{"formula": "Cr2P3O11", "sg": "No. 15", "xc": "r2SCANh", "energy change from FM to the most stable non-FM ordering [meV per magnetic atom]": 2}
{"formula": "CaZn3Pt4O12", "sg": "Im-3", "case": "(100) surface", "xc": "DFT (r2SCAN)", "remark": "may be polar", "surface energy γ [J m-2]": 1.7}